Calculated properties

crystal  system  method  remark  E_B(N 1s) (E_F = 0, calibrated to one experimental line) [eV]
clean Ru(0001)  N atom (bonded to 2 C and Si; one of 2 alike) of intact adsorbed SiH2(NEt2)2, areal coverage of 0.63 per square nanometer  RPBE ΔSCF on r2SCAN+rVV10 geometries  its lab check passed, but had no case like this; at best metastable, as a reacted form is lower  398.35